Within r2SCAN+rVV10, Bi₂GaTiVO₉ in Cm is found to have a shear modulus of 48 GPa and a Young's modulus of 123 GPa.
Within r2SCAN, LaBiHfO₆ in P312 is found to have a shear modulus of 50 GPa and a Young's modulus of 133 GPa.
Within r2SCAN, Ag₄CrF₇ in P2₁ is found to have a shear modulus of 7 GPa and a Young's modulus of 19 GPa.
Within r2SCAN, ZrPdAu₂ in Pmmn is found to have a shear modulus of 48 GPa and a Young's modulus of 131 GPa.
ScZr₂Ga in P4/mmm was studied in r2SCAN, where its shear modulus equals 43 GPa and its Young's modulus equals 110 GPa.
Within r2SCAN, NdThB₂CN₃ in R32 is found to have a shear modulus of 70 GPa and a Young's modulus of 183 GPa.
Within r2SCAN, Rb2BaCu4O8 in C2/m is found to have a shear modulus of 22 GPa and a Young's modulus of 57 GPa.
Within r2SCAN, CaZnWO₅ in C2/m is found to have a shear modulus of 22 GPa and a Young's modulus of 56 GPa.